According to DFT-r2SCAN, Sr₂SiO₃(CO₃) [#4] has a mass per unit volume of 3.72 g/cm³, an E_hull (compound itself excluded from the hull) of 68 meV/atom and a cohesive energy of 6.09 eV atom⁻¹.
According to DFT-PBE, Li₂ZrS₃ [#12] has a mass per unit volume of 3.07 g/cm³, an E_hull (compound itself excluded from the hull) of 23 meV/atom and a cohesive energy of 4.60 eV atom⁻¹.
At the DFT-r2SCAN level, Ba₅Zn₂ON₄ [#139] shows a mass per unit volume of 5.53 g/cm³, an E_hull (compound itself excluded from the hull) of 6 meV/atom and a cohesive energy of 3.89 eV atom⁻¹.
At the DFT-r2SCAN level, CeAlSi₂ [#164] shows a mass per unit volume of 4.44 g/cm³, an E_hull (compound itself excluded from the hull) of -5 meV/atom, a cohesive energy of 4.76 eV atom⁻¹ and a density of states at the Fermi energy of 0.40 per eV per atom.